Crystal, System, Method, Remark, Bader charge of the attacked Ge [e], Bader charge of the leaving S [e]
amorphous GeS2, "reaction Ge-S + HBr → Ge-Br + H-S of one molecule with one Ge-S bond, at one 2.14 Å bond picked for a low product, with the attacked Ge bonded to 3 S, and the leaving S to 2 Ge at an angle of 104° to the bond, before the molecule comes", r2SCAN+rVV10, a learned potential made the glass, 1.31, -0.64